DFT results

SrIrCuZn in No. 160, -1.5% uniaxial strain along [1-100]
functional: HSE
remark: without LO-TO splitting
highest Γ-point phonon frequency: 241 cm^-1

Ti4RhAg in No. 123
functional: MACE-MPA-0 (machine-learned potential)
remark: without LO-TO splitting
highest Γ-point phonon frequency: 307 cm^-1

Ga3B4P7 in No. 119, at 6 GPa
functional: HSE
remark: without LO-TO splitting
highest Γ-point phonon frequency: 768 cm^-1

Al5N2As3 in No. 160, on the lattice of Al5N2P3
functional: PET-MAD-S 1.6 (machine-learned potential)
remark: without LO-TO splitting
highest Γ-point phonon frequency: 767 cm^-1

AuZnGa in No. 189
functional: PET-OMat-S (machine-learned potential)
remark: without LO-TO splitting
highest Γ-point phonon frequency: 176 cm^-1

SrCaMgPAs in No. 36, at 1.5 GPa
functional: GGA-PBEsol
remark: without LO-TO splitting
highest Γ-point phonon frequency: 352 cm^-1

ordered Mg0.2Cd0.8S in No. 119
functional: GGA-PBEsol
remark: without LO-TO splitting
highest Γ-point phonon frequency: 358 cm^-1

MgHf3N4 in No. 221
functional: GAM
remark: without LO-TO splitting
highest Γ-point phonon frequency: 496 cm^-1